Simulation summary

[rev-vdW-DF2] MoTiS₄ [P6̄m2, No. 187], under uniaxial strain of -1.5% in the [11̄00] direction: energy difference ΔE with respect to the unstrained lattice = 2.209 meV/atom, uniaxial stress (tension positive) = -2.469 GPa
[DFT (PBEsol)] Sn₄AuIn₄Cu [C2, No. 5], (001) plane strained biaxially by +1.5% (remark: doubtful): energy difference ΔE with respect to the unstrained lattice = 2.767 meV/atom